Computed values

* monoclinic Bi₂BrI₅ (Cm, monoclinic): LDA+SOC calculated smallest direct gap 1.090 eV